Calculated properties

formula	case	method	remark	¹¹⁵In Fermi contact hyperfine coupling [MHz]	¹¹⁵In A-tensor principal value (smallest by absolute value) [MHz]	¹¹⁵In A-tensor principal value (middle by absolute value) [MHz]	¹¹⁵In hyperfine interaction along the principal axis of strongest coupling [MHz]
reduced-density amorphous InGaZnO₄ (ρ = 5.24 g cm⁻³)	In atom (neighbours O at 2.06, 2.10, 2.15 and 2.16 Å; nearest metal Zn at 2.91 Å; 1.86 Å from the defect) at an O vacancy holding one H (charge 0; as H on metal; the missing O was bonded to 1 In and 2 Zn; nearest metals Zn at 1.8 Å, In at 1.9 Å, Zn at 2.1 Å, Zn at 2.5 Å and Zn at 3.2 Å)	HSE06 on r2SCAN geometries	not checked against measurements; a learned potential made the glass; this method's Ga and In couplings were 30 to 70% too small in two measured radicals; the isotropic part lacks core polarization; this form is never the stable one in HSE06	1049	993	1000	1155